chlorine substituting for oxygen in amorphous indium gallium zinc oxide (In:Ga:Zn = 1:1:2), O site coordinated by two In (2.04, 2.17 Å) and two Zn (2.07, 2.10 Å) in the pristine host / HISS (remark: a learned potential made the glass; not checked against measurements; one site in one model; includes a lasting rearrangement of the glass) / Fermi level, counted upwards from the conduction band minimum, at which the ion takes two electrons and parts into a neutral O vacancy and a distant ion (charge +1) 0.50 eV
F dopant at the O site of amorphous In-Zn-O with cation ratio In:Zn = 1:1, where the host O had one 1.96 Å bond to Zn and two bonds to In of 2.02 and 2.14 Å / DD-PBE0 (remark: a learned potential made the glass; not checked against measurements; one site in one model) / Fermi level, counted upwards from the conduction band minimum, at which the ion takes two electrons and parts into a neutral O vacancy and a distant ion (charge +1) 0.49 eV
F on O's site in amorphous Ga2O3, at an O site originally bonded to Ga at 1.83 Å, Ga at 1.93 Å, Ga at 1.95 Å / HSE06 (relaxed in HSE06) (remark: a learned potential made the glass; not checked against measurements; one site in one model) / Fermi level, counted upwards from the conduction band minimum, at which the ion takes two electrons and parts into a neutral O vacancy and a distant ion (charge +1) 0.26 eV
F dopant at the O site of amorphous In-Zn-O with cation ratio In:Zn = 2:1, O site, first-shell In at 2.05, 2.10, 2.20 and 2.34 Å in the undefected cell / r2SCAN meta-GGA (remark: a learned potential made the glass; not checked against measurements; one site in one model) / Fermi level, counted upwards from the conduction band minimum, at which the ion takes two electrons and parts into a neutral O vacancy and a distant ion (charge +1) 0.97 eV
substitutional chlorine impurity (Cl_O) in amorphous InGaZnO<sub>4</sub>, O site with d(O–Ga) = 1.83 Å and d(O–In) = 2.11, 2.18, 2.27 Å in the defect-free cell / HSE06 (relaxed in HSE06) (remark: a learned potential made the glass; not checked against measurements; one site in one model; a lower form of another sort isn't counted) / Fermi level, counted upwards from the conduction band minimum, at which the ion takes two electrons and parts into a neutral O vacancy and a distant ion (charge +1) -0.43 eV
F on O's site in amorphous In-Ga-Zn oxide (In:Ga:Zn = 2:3:1), at an O site originally bonded to Ga at 1.95 Å, Ga at 2.12 Å, In at 2.13 Å, In at 2.30 Å / DD-PBE0 (remark: a learned potential made the glass; not checked against measurements; one site in one model) / Fermi level, counted upwards from the conduction band minimum, at which the ion takes two electrons and parts into a neutral O vacancy and a distant ion (charge +1) 0.33 eV
F on O's site in amorphous In-Ga-Zn oxide (In:Ga:Zn = 2:1:3), at an O site originally bonded to Zn at 1.94 Å, Zn at 1.97 Å, In at 2.12 Å, In at 2.27 Å / DD-PBE0 (remark: a learned potential made the glass; not checked against measurements; one site in one model) / Fermi level, counted upwards from the conduction band minimum, at which the ion takes two electrons and parts into a neutral O vacancy and a distant ion (charge +1) 0.20 eV
fluorine substituting for oxygen in amorphous indium gallium zinc oxide (In:Ga:Zn = 1:4:1), site mean / HSE06 hybrid DFT (remark: a learned potential made the glass; not checked against measurements; some of the neutral vacancies are shallow in r2SCAN, and may ionise in a larger cell) / Fermi level, counted upwards from the conduction band minimum, at which the ion takes two electrons and parts into a neutral O vacancy and a distant ion (charge +1) 0.30 eV
F dopant at the O site of amorphous Ga-Zn-O with cation ratio Ga:Zn = 1:2, site: O, original bonds: O–Ga 1.86 Å, O–Ga 1.88 Å, O–Zn 1.96 Å / HSE06 hybrid DFT (remark: a learned potential made the glass; not checked against measurements; one site in one model) / Fermi level, counted upwards from the conduction band minimum, at which the ion takes two electrons and parts into a neutral O vacancy and a distant ion (charge +1) 0.17 eV
F dopant at the O site of amorphous In-Ga-O with cation ratio In:Ga = 2:1, where the host O had one 1.90 Å bond to Ga and two bonds to In of 2.03 and 2.18 Å / r2SCAN meta-GGA (remark: a learned potential made the glass; not checked against measurements; one site in one model) / Fermi level, counted upwards from the conduction band minimum, at which the ion takes two electrons and parts into a neutral O vacancy and a distant ion (charge +1) 1.09 eV
F dopant at the O site of amorphous In-Zn-O with cation ratio In:Zn = 5:1, O site with d(O–Zn) = 2.07 Å and d(O–In) = 2.16, 2.19, 2.33 Å in the defect-free cell / r2SCAN meta-GGA (remark: a learned potential made the glass; not checked against measurements; one site in one model; includes a lasting rearrangement of the glass) / Fermi level, counted upwards from the conduction band minimum, at which the ion takes two electrons and parts into a neutral O vacancy and a distant ion (charge +1) 1.56 eV
Cl dopant at the O site of amorphous Ga-Zn-O with cation ratio Ga:Zn = 1:1, site: O, original bonds: O–Ga 1.83 Å, O–Ga 1.84 Å, O–Zn 1.98 Å / DD-PBE0 (remark: a learned potential made the glass; not checked against measurements; one site in one model; includes a lasting rearrangement of the glass) / Fermi level, counted upwards from the conduction band minimum, at which the ion takes two electrons and parts into a neutral O vacancy and a distant ion (charge +1) -0.52 eV